1. orthorhombic Sc$_5$Rh$_6$Al (Immm, No. 71): DFT-r2SCAN ε″ (interband, 0.5 eV) 101, ε″ (interband, 0.75 eV) 62, ε″ (interband, 1 eV) 50, ε″ (interband, 1.25 eV) 31, ε″ (interband, 1.5 eV) 20, ε″ (interband, 2 eV) 11
2. tetragonal SrPd$_2$GaAs (P4/nmm, No. 129): DFT-r2SCAN ε″ (interband, 0.5 eV) 73, ε″ (interband, 0.75 eV) 36, ε″ (interband, 1 eV) 23, ε″ (interband, 1.25 eV) 19, ε″ (interband, 1.5 eV) 12, ε″ (interband, 2 eV) 6.4
3. Ta5W4Cr (P4/mmm): DFT-r2SCAN ε″ (interband, 0.5 eV) 51, ε″ (interband, 0.75 eV) 26, ε″ (interband, 1 eV) 22, ε″ (interband, 1.25 eV) 26, ε″ (interband, 1.5 eV) 21, ε″ (interband, 2 eV) 16
4. trigonal K$_3$Na$_2$AlF$_9$ (P-3m1, No. 164): DFT-r2SCAN ε″ (interband, 0.5 eV) 6.4, ε″ (interband, 0.75 eV) 1.5, ε″ (interband, 1 eV) 0.57, ε″ (interband, 1.25 eV) 0.21, ε″ (interband, 1.5 eV) 0.05, ε″ (interband, 2 eV) 0.01
5. cubic MgAgZnAl (F-43m, No. 216): DFT-r2SCAN ε″ (interband, 0.5 eV) 44, ε″ (interband, 0.75 eV) 43, ε″ (interband, 1 eV) 49, ε″ (interband, 1.25 eV) 54, ε″ (interband, 1.5 eV) 60, ε″ (interband, 2 eV) 25
6. tetragonal Zr$_2$Ni$_2$Sn (P4/mbm, No. 127): DFT-r2SCAN ε″ (interband, 3 eV) 18, ε″ (interband, 5 eV) 9.6
7. tetragonal LaSc$_2$Au$_3$ (P4/mmm, No. 123): DFT-r2SCAN ε″ (interband, 0.5 eV) 49, ε″ (interband, 0.75 eV) 41, ε″ (interband, 1 eV) 41, ε″ (interband, 1.25 eV) 21, ε″ (interband, 1.5 eV) 14, ε″ (interband, 2 eV) 9.4
8. rhombohedral Ti$_2$GaN (R3m, No. 160): DFT-r2SCAN ε″ (interband, 0.5 eV) 25, ε″ (interband, 0.75 eV) 26, ε″ (interband, 1 eV) 30, ε″ (interband, 1.25 eV) 30, ε″ (interband, 1.5 eV) 26, ε″ (interband, 2 eV) 18